{"formula": "LaMgCu", "sg": "P-62m", "case": "(21-31) surface", "xc": "DFT-r2SCAN", "E_surf [J/m2]": 0.98}
{"formula": "Tl4TiO4", "sg": "I-4", "case": "(100) surface", "xc": "r2SCAN+rVV10", "E_surf [J/m2]": 0.30}
{"formula": "PtRuNb3B4", "sg": "No. 59", "case": "(111) surface", "xc": "DFT-PBEsol", "E_surf [J/m2]": 2.69}
{"formula": "MgSr2Se3", "sg": "No. 36", "case": "(110) surface", "xc": "r2SCAN+rVV10", "E_surf [J/m2]": 0.57}
{"formula": "Ni9Nb2Ta", "sg": "No. 139", "case": "(001) surface, NSP calculation", "xc": "DFT-r2SCAN", "E_surf [J/m2]": 2.60}
{"formula": "LiSr2Mg2AlN4", "sg": "P21/m", "case": "(12-1) surface", "xc": "DFT-r2SCAN", "E_surf [J/m2]": 0.86}
{"formula": "Rh5La6", "sg": "No. 58", "case": "(100) surface", "xc": "DFT-r2SCAN", "E_surf [J/m2]": 0.96}
{"formula": "Ru3W", "sg": "No. 194", "case": "(10-13) surface", "xc": "DFT-r2SCAN", "E_surf [J/m2]": 2.93}
{"formula": "CsNdIr4Si4", "sg": "P4/nmm", "case": "(001) surface", "xc": "DFT-r2SCAN", "E_surf [J/m2]": 0.35}
{"formula": "Pa2Sr2O7", "sg": "No. 4", "case": "(001) surface", "xc": "DFT-r2SCAN", "E_surf [J/m2]": 0.56}
{"formula": "In9CsAs8Te2", "sg": "No. 119", "case": "(001) surface", "xc": "DFT-r2SCAN", "remark": "may be polar", "E_surf [J/m2]": 0.69}
{"formula": "SnGe5", "sg": "No. 2", "case": "(01-1) surface", "xc": "r2SCAN+rVV10", "remark": "may be polar", "E_surf [J/m2]": 1.17}
{"formula": "Zr3Sr2O8", "sg": "No. 12", "case": "(31-1) surface", "xc": "DFT-r2SCAN", "E_surf [J/m2]": 0.84}
{"formula": "Sn3Ca9Na2O4", "sg": "No. 65", "case": "(110) surface", "xc": "r2SCAN+rVV10", "E_surf [J/m2]": 1.02}
{"formula": "Ag8Pt7Ba3", "sg": "No. 189", "case": "(20-21) surface", "xc": "DFT-r2SCAN", "E_surf [J/m2]": 1.16}
{"formula": "Al32AsP31", "sg": "No. 6", "case": "(001) surface", "xc": "DFT-r2SCAN", "E_surf [J/m2]": 0.36}
{"formula": "Zr2Nd2O7", "sg": "No. 227", "case": "(331) surface, different surface termination", "xc": "DFT-r2SCAN", "E_surf [J/m2]": 1.34}
{"formula": "Ti5Ru8Ge3", "sg": "Pm-3m", "case": "(110) surface", "xc": "DFT-r2SCAN", "remark": "may be polar", "E_surf [J/m2]": 2.53}
{"formula": "Zn7PdTa16O48", "sg": "C2/m", "case": "(111) surface", "xc": "DFT-r2SCAN", "E_surf [J/m2]": 1.26}
{"formula": "Zn8Cd7GdAsTe7Se8", "sg": "No. 8", "case": "(31-1) surface", "xc": "r2SCAN+rVV10", "E_surf [J/m2]": 0.48}
{"formula": "CaTlN", "sg": "No. 129", "case": "(110) surface", "xc": "DFT-r2SCAN", "E_surf [J/m2]": 0.38}
{"formula": "ZrHfO4", "sg": "No. 65", "case": "(010) surface", "xc": "DFT-r2SCAN", "E_surf [J/m2]": 1.19}
{"formula": "ReAgTe4", "sg": "No. 14", "case": "(010) surface", "xc": "r2SCAN+rVV10", "E_surf [J/m2]": 0.68}
{"formula": "Mg3Ta4O12F2", "sg": "C2/c", "case": "(010) surface", "xc": "DFT-r2SCAN", "remark": "perhaps lowered by a distortion", "E_surf [J/m2]": 1.06}